## hexagonal bismuth selenobromide (P6$_{3}$mc), sheet, 3-layer-thick film
r2SCAN-L results
calculated E$_{gap}$: 1.16 eV
expt.: bulk BiSeBr (Pnma): optical gap 1.54 eV (light polarised E perpendicular to c)

## Hf4NiSn (P4/mcc), (101) surface, 8.4 Å film
optB86b-vdW results
work function φ: 3.89 eV

## hexagonal Li-Ba-Bi compound LiBaBi (P6$_{3}$/mmc), (11$\bar{2}$0)-oriented surface, 9.9 Å thick layer
HSE06 results
electron affinity (EA): 2.45 eV

## orthorhombic plutonium osmium boride (PuOsB$_{4}$) (Cmmm), (0 1 0)-oriented surface, 9.4 Å thick layer
PBEsol+SOC results
remark: not the ground state
DOS near E$_{F}$ (about ±0.2 eV): 1.002 states/eV per atom
maximum local spin moment: 4.200 μB
maximum absolute site-resolved orbital moment m$_{orb}$: 2.475 μB

## hexagonal Ag3 Ge1 Si2 Y3 (P$\bar{6}$2m)
r2SCAN results
lattice parameter along the a axis: 7.071 Å
unit cell dimension c: 4.210 Å
ρ$_{calc}$: 6.551 g/cc
mean nearest-neighbor separation: 2.773 Å
smallest interatomic separation: 2.670 Å

## cubic Mg-Y-Hg-Tl compound MgYHgTl (F$\bar{4}$3m), neutral Tl-on-Y antisite, supercell of 32 atoms
HSE06 results
calculated ε(lowest unoccupied) − ε(highest occupied): 0.000 eV

## monoclinic potassium calcium tin sulfide (K$_{2}$CaSn$_{2}$S$_{4}$) (C2/m)
HSE06 results
lattice parameter along the a axis: 16.26 Å
lattice parameter b: 4.060 Å
unit cell dimension c: 10.68 Å
ρ$_{calc}$: 2.828 g/cc
mean nearest-neighbor separation: 2.705 Å
conventional unit-cell parameter β: 126.3 deg

## rhombohedral Y-Ni-Ga compound YNi$_{2}$Ga (R$\bar{3}$m), (11$\bar{2}$0)-oriented surface, 12.3 Å thick layer
r2SCAN results
surface energy per unit area: 1.67 J/m2